| Formula | Symmetry | System | Functional | Remark | Result | observed |
|---|---|---|---|---|---|---|
| Ru2Ir3Ag | P4/mmm | - | r2SCAN-L | - | mean density of states in a window of roughly ±0.2 eV centred on E_F 0.886 states/eV per atom | - |
| W3Rh5 | Amm2 | - | r²SCAN | - | mean density of states in a window of roughly ±0.2 eV centred on E_F 0.769 states/eV per atom | - |
| ordered Hf0.5Zr0.25Ti0.25N | P4mm | - | PBEsol | - | mean density of states in a window of roughly ±0.2 eV centred on E_F 0.351 states/eV per atom; shear modulus (VRH average) 169.2 GPa; E_Hill 421.5 GPa; elastic stiffness coefficient c11 498.6 GPa; elastic stiffness coefficient c12 223.2 GPa; elastic stiffness coefficient c13 109.8 GPa | - |
| TiAl3-type VPt3 | - | ε = +1.5% along [110], all other strain components zero | optB88-vdW | - | mean density of states in a window of roughly ±0.2 eV centred on E_F 0.953 states/eV per atom; mean magnitude of the group velocity on the Fermi surface 3.020 10⁵ m/s; spin polarization around the Fermi energy 32.13 %; largest single-site spin moment (m_max) 0.687 Bohr magnetons | unstrained VPt3 (phase not stated): ordered moment = 1 μB (for V, 1.7 K, atomically ordered) |
| VIr2Zn | P4/mmm | at 2 GPa | r²SCAN | - | mean density of states in a window of roughly ±0.2 eV centred on E_F 0.717 states/eV per atom; mean magnitude of the group velocity on the Fermi surface 5.095 10⁵ m/s | - |
| BaAg2Ga | R-3m | - | LDA | - | mean density of states in a window of roughly ±0.2 eV centred on E_F 0.534 states/eV per atom; mean magnitude of the group velocity on the Fermi surface 5.837 10⁵ m/s | - |
| ordered ZrIn0.5Al0.5 | P4/mmm | +1% biaxial strain parallel to (100) | TASK | - | mean density of states in a window of roughly ±0.2 eV centred on E_F 0.587 states/eV per atom; mean magnitude of the group velocity on the Fermi surface 4.556 10⁵ m/s | - |
| Sn2Te | P6_3/mmc | fixed Pt2Te cell | HSE06 | - | mean density of states in a window of roughly ±0.2 eV centred on E_F 0.405 states/eV per atom | - |
| FeNi2Te4 | C2/m | at 5 GPa | N12 | doubtful: the average over energy may be far from the value at the Fermi level itself, and can even change the other way | mean density of states in a window of roughly ±0.2 eV centred on E_F 0.732 states/eV per atom | - |
| CuSn2 | Fm-3m | - | rSCAN | doubtful | mean density of states in a window of roughly ±0.2 eV centred on E_F 0.449 states/eV per atom; mean magnitude of the group velocity on the Fermi surface 11.50 10⁵ m/s | - |
| PtPd2 | P-3m1 | +3% biaxial strain parallel to (0001) | optB88-vdW | - | mean density of states in a window of roughly ±0.2 eV centred on E_F 1.992 states/eV per atom; mean magnitude of the group velocity on the Fermi surface 2.919 10⁵ m/s; strain energy 21.98 meV/atom; half-trace of the in-plane stress tensor (compression negative) 7.285 GPa | - |
| GdCuMnGe2 | I-4m2 | -2.4% biaxial strain in the (100) plane | MVS | - | mean density of states in a window of roughly ±0.2 eV centred on E_F 0.390 states/eV per atom; spin polarization around the Fermi energy -38.92 %; largest single-site spin moment (m_max) 6.840 Bohr magnetons | - |
| LiAgZnIn | F-43m | fixed PdAgZnIn cell | HSE06 | - | mean density of states in a window of roughly ±0.2 eV centred on E_F 0.209 states/eV per atom; mean magnitude of the group velocity on the Fermi surface 14.58 10⁵ m/s | - |
| Mg3In | P6_3/mmc | - | PBEsol | - | mean density of states in a window of roughly ±0.2 eV centred on E_F 0.422 states/eV per atom | - |
| YRuAl | P-6m2 | on the lattice of YRuGa | BEEF-vdW | - | mean density of states in a window of roughly ±0.2 eV centred on E_F 0.679 states/eV per atom; mean magnitude of the group velocity on the Fermi surface 4.679 10⁵ m/s | - |
| ScHfZr2N | P4/mmm | - | HSE06 | - | mean density of states in a window of roughly ±0.2 eV centred on E_F 0.712 states/eV per atom | - |